formula & symmetry & method & E_form [eV/atom] \\
\hline
Ta5CrC6 & Cmmm & PBE & -0.5 \\
PdPtP & P-62m & PET-OMat-S (machine-learned potential) & -0.4 \\